{"compound": "niobium molybdenum rhenium selenide Nb2MoReSe8", "space_group": "P3m1, trigonal", "system": "-1% biaxial strain in the (0001) plane", "method": "r²SCAN+rVV10", "lattice constant a [Å]": 3.374, "lattice constant c [Å]": 25.67, "density [g/cm³]": 7.215, "mean distance to the nearest neighbour [Å]": 2.550, "shortest distance from Mo to its first shell of neighbours [Å]": 2.541, "longest distance from Mo to its first shell of neighbours [Å]": 2.546}
{"compound": "C5H8Te3", "space_group": "C2/c", "method": "HSE06+D3", "lattice constant a [Å]": 11.90, "lattice constant b [Å]": 8.664, "lattice constant c [Å]": 9.937, "density [g/cm³]": 2.970, "mean distance to the nearest neighbour [Å]": 1.327, "β of the conventional cell [°]": 100.2}
{"compound": "barium chromium fluoride BaCrF6", "space_group": "Fm-3m, cubic", "system": "spins up-up-down", "method": "DFT (PBEsol)", "lattice constant a [Å]": 8.766, "density [g/cm³]": 2.991, "mean distance to the nearest neighbour [Å]": 1.916}
{"compound": "C2Cl6Se", "space_group": "P21/m", "system": "at 3 GPa", "method": "r²SCAN+D3(BJ)", "lattice constant a [Å]": 6.118, "lattice constant b [Å]": 9.343, "lattice constant c [Å]": 6.726, "density [g/cm³]": 2.737, "mean distance to the nearest neighbour [Å]": 1.801, "mean distance from the Cl site to its first shell of neighbours [Å]": 1.919}